compound	symmetry	system	experiment	functional	remark	CBM depth below vacuum [eV]
H3 I1 Sr2	P-3m1, trigonal	(11-20) surface plane, 10.6 Å film	-	DFT-r2SCAN	-	0.96
Cd2 P1 S6 Sb1	-	two-dimensional structure	-	DFT-PBE	doubtful	4.74
Bi1 Sb1 Sn1 Te4	-	neutral Te vacancy (next to 3 Bi and 3 Sn) in a sheet, 28-atom cell	-	DFT-PBE	doubtful	4.34
InSb	-	(110) film, about 9 Å thick, with P for the outermost Sb	-	DFT-PBEsol	-	4.35
ZrO2	Pca21	(010) surface, 10.2 Å film	ZrO2 (phase not stated): electron affinity 2.07 eV	DFT (LDA)	-	4.04
MgCd4Se5	R3m	(11-20) surface, 8.7 Å film	-	PBEsol+D3	-	4.16
delafossite CuInO2	R-3m	(11-20) surface, 5.0 Å film	-	DFT-r2SCAN	-	4.04
Ge1 Si5	P3m1, trigonal	(11-20) surface plane, 5.8 Å film, hydrogen-capped	-	DFT (LDA)	-	3.26
zinc-blende SnC	F-43m	(110) surface, 7.1 Å film, hydrogen-capped	-	HSE06@PBE	-	2.12
Cd2 Se3 Zn1	I-4m2, tetragonal	(100) surface plane, 8.5 Å film	-	HSE06@PBE	-	4.08
Pb3 S1 Te2	I4/mmm, tetragonal	(100) surface plane, 11.1 Å film	-	DFT (LDA)	-	4.47
S1 Se1 W1	R3m, rhombohedral	two-dimensional structure, 1 layer	-	PBE+D3(BJ)	doubtful	3.94